Ti2Sn2SSe7 (space group P1)
functional: mBEEF
density of states within about 0.4 eV of the Fermi level: 0.312 states/eV per atom

cubic cobalt aluminum boride (Co₂₀Al₃B₆) (space group Fm-3m), bromine substitutional on boron (Br_B), 1 in 6
functional: LDA
remark: doubtful: it includes the strain energy of another functional's geometry
substitution energy: 4.5 eV

orthorhombic silver aluminum oxide (AgAlO₂) (space group Pna2₁), ruthenium substitutional on silver (Ru_Ag), 1 in 8
functional: GAM
remark: doubtful: it includes the strain energy of another functional's geometry
substitution energy: 2.7 eV

ZrNiCu4 (space group F-43m), V substituting for Zr, 25% V
functional: r²SCAN+rVV10
density of states within about 0.4 eV of the Fermi level: 0.517 states/eV per atom

hexagonal Mg-Rh-Pd-In compound Mg₃Rh₂PdIn₃ (space group P-62m), neutral antisite magnesium on the indium sublattice (Mg_In), 27-atom cell
functional: r2SCAN
mean outward shift of the defect site's first shell of neighbours: -0.004 Å
largest shift of a host atom: 0.033 Å

Ni5InP (space group P4/mmm)
functional: vdW-DF2
density of states within about 0.4 eV of the Fermi level: 0.404 states/eV per atom

lutetium zirconium oxide (Lu₂ZrO₅), (001)-oriented film, about 11 Å thick (on the ordered crystal's own axes), with Y for the outermost Lu
functional: vdW-DF2
ionization potential: 4.7 eV

orthorhombic niobium tungsten molybdenum sulfide (NbW₂MoS₈) (space group Pmm2), neutral tungsten monovacancy (V_W) (site 1 of 2), 24-atom cell, from the pure elements
functional: HSE06+D3(BJ)
remark: doubtful: it includes the strain energy of another functional's geometry
formation energy: 7.4 eV

trigonal InBP₂ (space group P3m1)
functional: PBEsol
bulk modulus: 88 GPa

tetragonal Mg-Zr-Ir compound MgZr₂Ir₃ (space group P4/mmm), (101) slab, 12.4 Å film
functional: LDA
work function: 3.9 eV

Ta-Ga-Al compound TaGa₂Al, (100)-oriented film, about 11 Å thick ({110} on the underlying tetragonal axes), with Cd for the outermost Al
functional: HSE06
theoretical band gap: 0.0 eV

Zr2TiPt4Si4 (space group Immm)
functional: r2SCAN
formation energy: -1.0 eV per atom

rhombohedral nickel tin antimonide (NiSnSb) (space group R-3m), (0001) slab, 14.1 Å film
functional: rMS-RPBEl
density of states within about 0.2 eV of the Fermi level: 0.573 states/eV per atom

monoclinic zirconium tin selenide (ZrSn₃Se₈) (space group P2/m), 2D sheet, 2 layers
functional: HSE06+D3
theoretical smallest direct gap: 0.945 eV

tetragonal Ag-In compound AgIn₈ (space group I4/mmm), (100) slab, 9.8 Å film
functional: HSE03
theoretical band gap: 0.0 eV

RbMgSb (space group P4/nmm), (100) surface, 17.0 Å film
functional: WC
ionization potential: 3.4 eV